Computed values

| crystal | space group | system | method | remark | principal ¹⁷O hyperfine value (smallest in size) [MHz] | principal ¹⁷O hyperfine value (middle in size) [MHz] | principal ¹⁷O hyperfine value (largest in size) [MHz] | core-polarization part of the isotropic ¹⁷O hyperfine coupling [MHz] |
|---|---|---|---|---|---|---|---|---|
| m-HfO2 | - | Li at an interstitial site next to In substituting for Hf, charge -1, spin 1/2, about C1 symmetry, nucleus: O with 4 Hf at 2.14 to 2.24 Å, 3.84 Å from the atom with the most spin | DFT-HSE06 | this charge is never the stable one | 0.86 | 1.33 | -9.08 | 2.08 |
| periclase (MgO) | - | H at an interstitial site next to Li substituting for Mg, charge -1, spin 1/2, about C3v symmetry, nucleus: O with 1 H at 1.90 Å and 5 Mg at 1.98 to 2.14 Å, 1.9 Å from the atom with the most spin, mean of 3 alike | DFT-HSE06 | this charge is never the stable one | -87.2 | -87.3 | -152 | 16.7 |
| monoclinic ZrO2 | P21/c | Nb on Zr's site next to interstitial O, charge -2, spin 1/2, about C1 symmetry, nucleus: O with 3 Zr at 2.15 to 2.25 Å and 1 Nb at 2.33 Å, 2.33 Å from the atom with the most spin | DFT-HSE06 | - | 0.56 | 1.27 | -5.23 | 0.63 |
| α-Al2O3 | - | C substituting for O next to C substituting for O, charge -1, spin 1/2, about C1 symmetry, nucleus: O with 4 Al at 1.83 to 2.10 Å, 3.56 Å from the atom with the most spin | DFT-HSE06 | - | -8.14 | -8.30 | -13.9 | 1.27 |
| alpha-quartz SiO2 | P3_221 | Hf substituting for Si next to Al substituting for Si, charge 0, spin 1/2, about C1 symmetry, nucleus: O with 1 Si at 1.62 Å and 1 Al at 1.73 Å, 2.38 Å from the atom with the most spin | DFT-HSE06 | HSE06, which gave the structure, may spread the hole too far | 8.42 | 9.09 | -128 | 38.1 |
| hafnon (HfSiO4) | - | H at an interstitial site next to a Si-on-Hf antisite, charge 0, spin 1/2, about C1 symmetry, nucleus: O with 2 Si at 1.66 to 1.70 Å and 1 Hf at 2.35 Å, 1.7 Å from the atom with the most spin | DFT-HSE06 | this charge is never the stable one | -58.0 | -58.2 | -81.4 | 4.96 |
| cubic Y2O3 | Ia-3 | Ge on Y's site next to Ge on Y's site, charge +1, spin 1/2, on the Y site with 6 O at a mean 2.28 Å and the Y site with 6 O at a mean 2.28 Å, about C1 symmetry, nucleus: O with 3 Y at 2.17 to 2.23 Å, 2.6 Å from the atom with the most spin | DFT-HSE06 | this charge is never the stable one | -32.8 | -32.8 | -64.0 | 8.14 |
| β-Ga2O3 | C2/m | Ir substituting for Ga, charge +2, spin 1, on the Ga site with 6 O at a mean 2.00 Å, about Cs symmetry, nucleus: O with 1 Ir at 1.93 Å and 3 Ga at 1.94 to 2.22 Å, 1.93 Å from the atom with the most spin | DFT-HSE06 | - | -6.44 | 6.76 | -10.4 | 6.11 |
| ordered Hf0.5Zr0.5O2 | Pc | Ag substituting for Hf, polar orthorhombic phase, Hf and Zr in alternate (001) planes, charge +1, spin 1, about C1 symmetry, nucleus: O with 1 Ag at 2.06 Å, 1 Hf at 2.20 Å and 2 Zr at 2.20 to 2.34 Å, 2.52 Å from the atom with the most spin | DFT-HSE06 | a lower, rearranged state exists | -3.42 | -7.87 | -22.3 | 6.32 |
| rutile SnO2 | - | Hg substituting for Sn, charge 0, spin 1, about D2h symmetry, nucleus: O with 3 Sn at 2.06 to 2.07 Å, 4.68 Å from the atom with the most spin, mean of 2 alike | DFT-HSE06 | - | -2.29 | -2.30 | -9.41 | 1.86 |
| tetragonal GeO2 | - | O vacancy next to Al substituting for Ge, charge 0, spin 1/2, about C2v symmetry, nucleus: O with 3 Ge at 1.88 to 1.91 Å, 3.28 Å from the atom with the most spin, mean of 4 alike | DFT-HSE06 | this charge is never the stable one | -4.76 | -4.81 | -8.46 | 0.83 |
| hexagonal La2O3 | - | Y substituting for La, charge +1, spin 1/2, about C1 symmetry, nucleus: O with 1 Y at 2.26 Å and 3 La at 2.38 to 2.52 Å, 2.96 Å from the atom with the most spin | DFT-HSE06 | - | 2.22 | 2.39 | -25.4 | 7.88 |